Simulation summary

crystal; symmetry; theory; result
orthorhombic Zn3IrTa4; Pmmm; PET-MAD-S 1.6 (machine-learned potential); compression modulus 179 GPa
tetragonal CoRb2CsO4; I-4m2; DFT (PBEsol); E_form -1.2 eV/atom